{"compound": "Ga5P2As3 (1 0 0)", "space_group": "Imm2", "system": "slab thickness = 7.9 Å", "method": "WC", "ionization energy [eV]": 5.03}
{"compound": "GaAlN2 (11-20)", "space_group": "P3m1", "system": "slab thickness = 6.3 Å", "method": "LDA", "ionization energy [eV]": 6.06}